Simulation summary

Calculations on Te at the Sb position (Te_Sb) (site 2 of 5) in In₂Ga₄PSb₅ [Pm] (1 out of 10) with LDA (remark: doubtful: it includes the strain energy of another functional's geometry) yield an energy of substitution of 0.08 eV.
With PBEsol, we obtain for C at the N position (C_N) in ordered W₀.₅Mo₀.₅N [P6₃/mmc] (1 out of 16) an energy of substitution of 0.41 eV.
Calculations on Ga substituting for Sn in SnMgO2 [P21/m] (1 in 8) with r²SCAN (remark: doubtful: it includes the strain energy of another functional's geometry) yield an energy of substitution of 0.59 eV.
Calculations on Ni at the Co position (Ni_Co) (next to 6 Co, 1 Ge and 6 Si) in ordered CoGe₀.₂₅Si₀.₇₅ [R3] (1 out of 16) with PBE (remark: doubtful: it includes the strain energy of another functional's geometry) yield an energy of substitution of 0.05 eV.